Computed values

LiEuInS3 (space group Cmcm) | r²SCAN+rVV10 (remark: the magnetic order is undecided) | maximum on-site magnetic moment: 6.85 μB | saturation magnetic polarisation J_s: 0.63 T | magnitude of the spin polarisation of the Fermi-level density of states: 91 % | FM stabilisation energy against the most favourable competing order: 1 meV per magnetic atom